{"compound": "intermetallic RuPdZnAl", "space_group": "F-43m", "method": "r²SCAN", "spectral reflectance R(λ) at 450 nm [%]": 48, "spectral reflectance R(λ) at 550 nm [%]": 51, "spectral reflectance R(λ) at 633 nm [%]": 49, "spectral reflectance R(λ) at 650 nm [%]": 50}
{"compound": "Cu2HfIn2Rh2Zr", "space_group": "P-4m2", "method": "r²SCAN", "spectral reflectance R(λ) at 450 nm [%]": 53, "spectral reflectance R(λ) at 550 nm [%]": 42, "spectral reflectance R(λ) at 633 nm [%]": 36, "spectral reflectance R(λ) at 650 nm [%]": 37}
{"compound": "CaIrB (calcium iridium boride)", "space_group": "P-6m2", "method": "r²SCAN", "spectral reflectance R(λ) at 450 nm [%]": 53, "spectral reflectance R(λ) at 550 nm [%]": 40, "spectral reflectance R(λ) at 633 nm [%]": 30, "spectral reflectance R(λ) at 650 nm [%]": 28}
{"compound": "Ca2Pt4SbSi3", "space_group": "P-4m2", "method": "r²SCAN", "spectral reflectance R(λ) at 450 nm [%]": 52, "spectral reflectance R(λ) at 550 nm [%]": 55, "spectral reflectance R(λ) at 633 nm [%]": 66, "spectral reflectance R(λ) at 650 nm [%]": 66}
{"compound": "CaScSn6", "space_group": "P4/mmm", "method": "r²SCAN", "spectral reflectance R(λ) at 450 nm [%]": 72, "spectral reflectance R(λ) at 550 nm [%]": 76, "spectral reflectance R(λ) at 633 nm [%]": 76, "spectral reflectance R(λ) at 650 nm [%]": 76}
{"compound": "Heusler Ag2InLa", "method": "r²SCAN", "spectral reflectance R(λ) at 450 nm [%]": 35, "spectral reflectance R(λ) at 550 nm [%]": 57, "spectral reflectance R(λ) at 633 nm [%]": 67, "spectral reflectance R(λ) at 650 nm [%]": 68}
{"compound": "V5Mo4Cr", "space_group": "P4/mmm", "method": "r²SCAN", "spectral reflectance R(λ) at 450 nm [%]": 57, "spectral reflectance R(λ) at 550 nm [%]": 60, "spectral reflectance R(λ) at 633 nm [%]": 58, "spectral reflectance R(λ) at 650 nm [%]": 58}
{"compound": "Ni6AlSi", "space_group": "P4/mmm", "method": "r²SCAN", "spectral reflectance R(λ) at 450 nm [%]": 64, "spectral reflectance R(λ) at 550 nm [%]": 67, "spectral reflectance R(λ) at 633 nm [%]": 68, "spectral reflectance R(λ) at 650 nm [%]": 69}